Computed values

At the LAK on r2SCAN geometries level, an O atom (bonded to 1 In and 2 Ga; 3.64 Å from the defect) at an O vacancy (charge +2; the missing O was bonded to 1 In, 2 Ga and 1 Zn; nearest metals Ga at 2.3 Å, In at 2.4 Å, Ga at 2.5 Å, Ga at 2.8 Å and Zn at 2.9 Å) in InGaZnO4 in the amorphous state (remark: such values missed their lab check; a learned potential made the glass) shows a nuclear quadrupole coupling constant C_Q of ¹⁷O of 4.77 MHz. At the PBEsol level, an fcc Ir bicrystal boundary of asymmetric tilt type, 8.9° about [111], plane pair (0 1 -1)/(1 5 -6) (remark: not checked against measurements) shows a grain boundary energy of 1.53 J/m^2.